Calculated properties

an O vacancy near the interface of SiO2 on 4H-SiC(11-20), 4.0 Å into the amorphous SiO2 from interface 2, at a site bonded to 2 Si; TASK (remark: one site in one model; shallow levels aren't counted); stable charge with the Fermi level at the VBM of 4H-SiC: 2 e; stable charge with the Fermi level at the CBM of 4H-SiC: 0.00 e